First-principles data

At the r²SCAN level, Ba2PtSi in P21/m, No. 11 shows a resistivity times mean free path along worst axis of 124 ×10⁻¹⁶ Ω m².

At the r²SCAN level, Cu2Cr3NbS8 in C2 shows a volume of 18 Å³ per atom.

At the HSE06 level, Mo3O4(PO4)3 in P-1, No. 2 shows a theoretical least direct gap of 1.11 eV.

At the r²SCAN level, Ta4FeRh in P4/mcc, No. 124 shows a bulk modulus of 223 GPa.

According to r²SCAN, beta-Ta in P42/mnm has a bulk modulus of 205 GPa. As measured, Ta (bcc, Im-3m) has a bulk modulus of 196.3 GPa (polycrystal, 298 K).

At the r²SCAN level, Ca3Ti8S16 in C2/m shows a magnetisation of 0.12 T and a spin polarisation at Fermi level of 95 %.

According to r²SCAN, Ba4InNb3O12 in Im-3m has a reflectance (450 nm) of 13 %, a reflectance (550 nm) of 10 %, a reflectance (633 nm) of 7 % and a reflectance (650 nm) of 6 %.

At the r²SCAN level, hafnium (Hf) in R-3m, No. 166 shows an absorption of a small sphere in water (400 to 700 nm) of 15 μm²/μm³ and an absorption of a small sphere in water (700 to 1350 nm) of 4.9 μm²/μm³.

At the HSE06 level, Tl2Zr3OF12 in R-3m, No. 166 shows a theoretical band gap of 5.7 eV.

According to r2SCAN+rVV10, Cm2Se2S in Cmcm, No. 63 has an energy above hull of 14 meV/atom, a cohesive energy of 5.48 eV/atom, a density of 8.80 g/cm³, a net moment of 0.00 μB per formula unit and a formation energy with spin-orbit coupling of -2.104 eV/atom.

At the r2SCAN+rVV10 level, K3Sc3CrTe8 in R-3m shows a sizes of spin moments (with spin-orbit coupling, Cr) of 3.20 μB.

According to r²SCAN, CsPO2S in P21/c, No. 14 has a nearest neighbours (P–O) of 1.49 Å, a nearest neighbours (P–S) of 1.96 Å and a nearest neighbours (Cs–O) of 3.02 Å.

At the r²SCAN level, V10Mn in C2/m, No. 12 shows a nearest neighbours (V–Mn) of 2.54 Å and a nearest neighbours (V–V) of 2.54 Å.

According to r²SCAN, V3Al7 in C2/m has a resistivity times mean free path along worst axis of 32.9 ×10⁻¹⁶ Ω m².

At the r²SCAN level, ScCu3 in Pmmn shows an energy of formation of -0.2 eV per atom.

According to r²SCAN, BaAm2Si2S8 in Cc, No. 9 has a magnetisation of 0.43 T.